| Compound | Space group | System | Method | Result | observed |
|---|---|---|---|---|---|
| HfGeSi2O8 | P3, #143 | (0001)-plane biaxial strain: +0.8% | r²SCAN | calculated lowest direct bandgap 5.240 eV | - |
| Cd3ZnSeTe3 | P3m1, #156 | - | HSE06 | calculated lowest direct bandgap 1.270 eV; hole effective mass m_h* harmonically averaged over directions 0.287 m₀ | - |
| SnSi6C7 | Imm2 | - | GW (G0W0@PBEsol) | calculated lowest direct bandgap 1.604 eV | - |
| CaF2 | P63/mmc | at 4 GPa | HSE06 | calculated lowest direct bandgap 8.440 eV | CaF2 (fluorite, Fm-3m) at ambient pressure: smallest direct gap 11.7 eV (single crystal, Γ15-Γ1 interband transition, above exciton peak, reflection spectra) |
| C4H20Cl6Ir2O6 | P-1, #2 | -1.5% axial strain in the [100] direction | HSE12 | calculated lowest direct bandgap 4.293 eV | - |
| Al3B3N3P2As | P1, #1 | - | r²SCAN | calculated lowest direct bandgap 0.527 eV | - |
| Mg2LuSbO6 | C2/m, #12 | - | PBE0 | calculated lowest direct bandgap 5.018 eV; median energy of optical transitions 12.04 eV | - |
| C7H3IN4 | P21, #4 | at 1.5 gigapascals | HSE06+D3(BJ) | calculated lowest direct bandgap 3.546 eV; hole effective mass m_h* harmonically averaged over directions 1.450 m₀ | - |
| MgCd4S2Se3 | R3m | - | LDA | calculated lowest direct bandgap 0.752 eV | - |
| CaCd2S3 | C2/m, #12 | fixed CaMg2S3 cell | HSE06 | calculated lowest direct bandgap 2.858 eV; hole effective mass m_h* harmonically averaged over directions 0.438 m₀; polycrystalline shear modulus in the Voigt-Reuss-Hill approximation 44.07 GPa; VRH Young's modulus 116.2 GPa; isotropic Poisson ratio (VRH) 0.319; polycrystalline longitudinal sound velocity 5.664 km s⁻¹ | - |
| RaP2O6 | P-31m, #162 | - | HSE06 | calculated lowest direct bandgap 6.411 eV; polycrystalline shear modulus in the Voigt-Reuss-Hill approximation 80.89 GPa; VRH Young's modulus 206.2 GPa; single-crystal elastic constant C11 357.3 GPa; single-crystal elastic constant C12 104.8 GPa; single-crystal elastic constant C13 57.63 GPa | - |
| Bi4Ge3O12 | I4/mmm | +3% uniaxial strain along [110] | r2SCAN+D3(BJ) | calculated lowest direct bandgap 2.331 eV | unstrained Bi4Ge3O12 (eulytite, I-43d): band gap 4.1 eV (298 K, approximate) |